First-principles data

DFT (PBEsol) predicts that the band of the Ge-O stretch of OH bonded to Ge (one mode per cell) at the reacting site after the step H2O(g) → OH* + H* (at the two atoms of one dimer (bare Ge and bare Ge)) on Si(001)-(2×1):H surface (termination intact outside the sites involved) (in-plane cell area of 2.4 nm²) (remark: the product may have lower forms) has a harm. freq. of 627 cm-1.